r2SCAN+rVV10 predicts that an isolated sheet of ordered W₀.₅Mo₀.₅O₃ in Pmn2₁, no. 31 (thickness 1 layer) has a computed minimum vertical band gap of 2.634 eV.
WC predicts that the (11-20) surface of MnCo in P-6m2 (6.1 Å film) (remark: doubtful) has an electron work function of 3.65 eV.
PBE predicts that a film, in (311) orientation, of Pd (~10 Å thick) has an electron work function of 4.78 eV.
HSE06 predicts that ScBi₂FeO₆ in R3, no. 146 (remark: not the ground state) has a max. atomic spin moment ms of 4.194 μ_B.
PBE gives substitutional Pb on the Sb site (7-fold site) in Ir3Ge7-type Mo₃Sb₇ (1 out of 28) an energy of substitution of 1.07 eV.
LDA predicts that a (111) film of NiAs2 (about 10 Å thick, with Bi for the outermost As) has an electron work function of 4.21 eV.
PBE predicts that CaMn₅S₆ in C2/m, no. 12 (remark: not the ground state) has a net magnetization of 1.99 Bohr magnetons per atom.
r²SCAN gives Hf₂CN (010) in Pmmn, no. 59 (4.6 Å thick layer) (remark: doubtful: it includes the strain energy of another functional's geometry) a γ_surf of 1.98 J/m2.
HSE06@PBE predicts that ordered Ge₀.₅Si₀.₅O₂ (001) in P-42₁m, no. 113 (11.1 Å thick layer) has an electron affinity (EA) of 5.04 eV.
PBE gives NiCuAl₂ (110) in P4/mmm, no. 123 (4.1 Å thick layer) an average nearest-neighbor distance ⟨dNN⟩ of 2.488 angstrom, a film thickness t from the outermost nuclear positions of 2.181 angstrom and a smallest interatomic separation of 2.459 angstrom.
rev-vdW-DF2 gives a neutral Al-site vacancy (next to 6 Al and 6 Co) in Co₂Al₅ in P6₃/mmc, no. 194 (supercell of 28 atoms) an electronic DOS in a window of about ±0.4 eV centered on the Fermi energy of 0.430 states/eV per atom.
PBEsol gives zincblende GaN (110) in F-43m, no. 216 (9.5 Å thick layer) a γ_surf of 1.95 J/m2.
HSE06 predicts that substitutional Si on the Sb site (site 1 of 2) in ordered Ga₀.₂Al₀.₈As₀.₆Sb₀.₄ in Cm, no. 8 (1 out of 6) (remark: doubtful) has a total spin moment per cell of 0.000 μ_B and a max. atomic spin moment ms of 0.040 μ_B.
PBEsol gives GaAlInB₅N₈ in Pm, no. 6 a formation energy of -0.60 eV per atom.
optB88-vdW predicts that TiPtSi (110) in F-43m, no. 216 (8.3 Å thick layer) has an electron affinity (EA) of 3.91 eV.
PBEsol predicts that rocksalt CeS has an a-axis length of 5.598 angstrom, a density ρ of 6.521 g/cm³, an average nearest-neighbor distance ⟨dNN⟩ of 2.799 angstrom and a smallest interatomic separation of 2.799 angstrom. Experiment gives it a = 5.776 Å (B1) and a density of 5.9 g/cm³ (cubic, 293 K).